DFT results

BaIrF6 (R-3) by r²SCAN (remark: the magnetic order is undecided) => maximum local moment m_max 0.51 μ_B, μ_0M_s 0.10 T, energy of the lowest non-ferromagnetic order relative to the ferromagnetic state 0.0 meV per magnetic atom